{"compound": "bare α-Al2O3(0001)", "system": "surface O atom (bonded to 2 Al, and to Mo of the adsorbate; 0.4 Å above the adsorbate-free surface's top heavy atom) beside reacted MoF6 (split into F4Mo (on Al and O) and 2 × F (on Al)), coverage 0.73 per nm²", "method": "r²SCAN+rVV10", "remark": "other products may be lower", "shortest bond length O-Al [Å]": 2.03, "longest bond length O-Al [Å]": 2.18, "bond length O-Mo (to the adsorbate) [Å]": 1.83}